Computed values

Crystal; Space group; Case; Functional; Remark; Result
HfTiCN; Pmma; -; OFR2; -; formation energy -1.3 eV/atom
HfZr2C3; P3m1; (0001)-plane biaxial strain: -0.8%; SevenNet-l3i5 (machine-learned potential); -; lowest optical phonon at the zone centre (negative if imaginary) 70.80 cm⁻¹
MnSnS4; P2/m; -; rev-vdW-DF2+SOC; -; "density of states within about 0.2 eV of the Fermi level 0.151 states/eV per atom; largest spin moment on one atom 2.884 μB; largest orbital moment on one atom, in size 0.003 μB"
TaNbSi2C4; P3m1; (10-10)-plane biaxial strain: -1.5%; PET-OMat-S (machine-learned potential); -; "energy relative to the unstrained cell 6.763 meV/atom; mean in-plane stress, positive in tension -5.968 GPa"
Hf3Si2; P4/mbm; -3% biaxial strain in the (110) plane, other dimensions held; AM05; -; "density of states within about 0.2 eV of the Fermi level 0.641 states/eV per atom; energy relative to the unstrained cell 38.46 meV/atom; mean in-plane stress, positive in tension -12.46 GPa"
TaVN; P31m; -; r2SCAN-L; -; density of states within about 0.2 eV of the Fermi level 0.431 states/eV per atom
Ag2BiAsO6; C2; +2.4% uniaxial strain along [100]; optPBE-vdW; -; volume 14 Å³/atom
Sb2S2Te; Cm; -; PET-OMAD-S+D3(BJ) (machine-learned potential); -; highest zone-centre vibration of the computed cell 245.0 cm⁻¹
Na2HgSiS2Se2; Fmm2; -; DFT-PBEsol; -; volume 26 Å³/atom
MgCdZnO3; P-3m1; uniaxial strain ∥ [0001]: -2%; r2SCAN+D4; -; volume 10 Å³/atom
KP3; I4/mcm; in the unit cell of RbP3; DFT-PBEsol; without LO-TO splitting; highest zone-center phonon 776 cm-1
Ni5Ag; P4/mmm; -; DFT (LDA); -; "density of states within about 0.2 eV of the Fermi level 1.577 states/eV per atom; spin polarisation near the Fermi level -75.30 %; largest spin moment on one atom 0.612 μB"
FeAlO4; P21/c; in the unit cell of RuAlO4; DFT-PBEsol; without LO-TO splitting; highest zone-center phonon 684 cm-1
VB3; R-3m; -; DFT-HSE06; -; lowest optical phonon at the zone centre (negative if imaginary) 272.1 cm⁻¹
BeZn3O4; I-42m; P = 2.5 GPa; DFT-PBEsol; -; volume 10 Å³/atom
Cd2Sn3O8; C2/m; at 4.5 GPa; DFT-r2SCAN; without LO-TO splitting; highest zone-center phonon 667 cm-1
TiAs (titanium monoarsenide); P63/mmc; P = 5 GPa; DFT-r2SCAN; -; volume 17 Å³/atom
Hf4InGeN2; P-6m2; -; PET-OMat-S (machine-learned potential); -; "shear modulus (Hill average) 80.17 GPa; Young's modulus (Hill average) 204.5 GPa; elastic constant C11 245.7 GPa; elastic constant C12 99.15 GPa; elastic constant C13 109.0 GPa; elastic constant C33 237.8 GPa"
VMo2; I4/mmm; -; PET-OMat-S (machine-learned potential); -; volume 15 Å³/atom
Y2CdCu3; P4mm; -; DFT-PBEsol; -; "density of states within about 0.2 eV of the Fermi level 0.337 states/eV per atom; shear modulus (Hill average) 30.86 GPa; Young's modulus (Hill average) 82.57 GPa; elastic constant C11 114.8 GPa; elastic constant C12 59.58 GPa; elastic constant C13 77.33 GPa"
Sr2Ru4Ge2AsP; Amm2; -; GAM; -; volume 19 Å³/atom
Ta4W4TiRu; P-1; -; DFT-PBEsol; -; volume 16 Å³/atom
Ta2Ni; Fmmm; -; DFT-r2SCAN; -; "density 15.12 g/cm³; mean distance to the nearest neighbour 2.611 Å; lattice constant a 3.630 Å; lattice constant b 4.199 Å; lattice constant c 12.12 Å; mean distance from the Ta site to its 12 nearest neighbours 2.839 Å"
Cd5STe4; R3m; -1.6% uniaxial strain along [1-100]; DFT-HSE06; -; volume 33 Å³/atom